Task: estimate the HSE result for Li on Ga's site next to interstitial Li in wurtzite GaN (space group P63mc) (charge 0, spin 1/2, about Cs symmetry, nucleus: Li with 4 N at 1.85 to 2.29 Å, 1 Li at 2.03 Å and 3 Ga at 2.47 to 2.58 Å, part of the defect, 3.11 Å from the atom with the most spin).
Answer: ⁷Li Fermi contact coupling A_iso 1.97 MHz, lithium-7 axial hyperfine parameter (A∥ − a_iso)/2 0.77 MHz, ⁷Li quadrupole coupling constant (QCC) -0.41 MHz, asymmetry parameter of the electric-field-gradient (EFG) tensor 0.52 and Voronoi spin population of the atom -0.001 electrons